DFT results

crystal, symmetry, functional, hole mass (harmonic mean over directions) [m_e]
K3SiH7, P4/mbm, DFT-PBEsol, 1.857